Q: What does r²SCAN+rVV10 give for atomic S adsorbed on TiN(111), with a full layer of NH in the places of the next N (coverage 1.08 per nm²) (remark: not checked against measurements; an idealized termination; a bond of the surface opens)?
A: The adsorption energy E_ads (negative = exothermic) is -3.20 eV.

Task: estimate the HSE06-D3//r²SCAN+rVV10 result for SiH2Cl2 on clean Si(100)-p(2×2) with buckled dimers (coverage 0.85 per nm², intact) (remark: the same calculation in r2SCAN+rVV10 missed its lab check; at best metastable, as a reacted form is lower in r2SCAN+rVV10).
Answer: adsorption energy E_ads (negative = exothermic) -0.63 eV

Q: What does rev-vdW-DF2//r²SCAN+rVV10 give for GeH4 on fluorinated β-Ga2O3(010) (2.9 terminal F and 8.7 bridging F per nm²) (coverage 0.73 per nm², intact) (remark: not checked against measurements; the surface is metastable, as it has a lower form)?
A: The adsorption energy E_ads (negative = exothermic) is -0.56 eV.

Q: What does RPA+rSE@PBEsol//r²SCAN+rVV10 give for HCl adsorbed on amorphous Al2O3 with 7.2 OH per nm² (coverage 0.90 per nm², intact) (remark: not checked against measurements; one small patch, and a learned potential made the glass; the surface is metastable, as it has a lower form; at best metastable, as a reacted form is lower in r2SCAN+rVV10)?
A: The adsorption energy E_ads (negative = exothermic) is -0.45 eV.